Calculated properties

According to HSE06+D3, Ba3PbO4 (Amm2) has a mean interatomic distance between barium and its 4 nearest neighbouring atoms of 2.722 Å.

At the DFT-HSE06 level, BaN3Sr2Ta (Amm2, no. 38) shows a mean interatomic distance between barium and its 4 nearest neighbouring atoms of 2.788 Å.